Q: What does DFT-HSE06 give for K4 S2 Se1 Zn1 [#2] (temperature: 200)?
A: The BTE-calculated κ$_{latt}$ in the direction of easiest heat flow at 200 K (DFT-HSE06) is 0.70 W/m·K, the orientation-averaged phonon thermal conductivity at 200 K excluding phonon-isotope scattering (BTE with the HSE06 hybrid functional) is 0.56 W/m·K, the four-phonon scattering fraction for heat-carrying phonons at 200 K (BTE, HSE06) is 18.7 %, the phonon mean free path at 50% cumulative lattice thermal conductivity at 200 K (BTE, HSE06) is 4.5 nm, the κ$_{ph}$(200 K) along a from HSE06 Boltzmann transport calculations is 0.70 W/m·K and the lattice contribution to the thermal conductivity along b at 200 K (Boltzmann transport, HSE06 hybrid functional) is 0.55 W/m·K.